## 4-layer stack of WSi2N4 in AbBcBbA BcCaCcB CaAbAaC AbBcBbA stacking, stacking notation starts at the bottom, capitals mark anions
rev-vdW-DF2 with spin-orbit coupling results
remark: not checked against measurements
CBM weight on layer 1 from the bottom: 0.00 %
CBM weight on layer 2 from the bottom: 0.00 %
CBM weight on layer 3 from the bottom: 0.00 %
CBM weight on layer 4 from the bottom: 100 %